Computed values

## gaseous Te(NEtMe)2, name: bis(ethylmethylamido)tellurium
ωB97X-D3(BJ) results
distance from the tellurium centre to a ligand nitrogen atom: 1.988 Å
N-Te-N bond angle: 109 °